Computed values

Tl at the Σ5 (310)[001] symmetric tilt grain boundary in fcc Au, one solute atom per 0.54 nm² | r2SCAN (remark: this method missed its lab check) | E_seg at the most favorable segregation site, relative to a substitutional site in bulk Au (negative if bound) -0.76 eV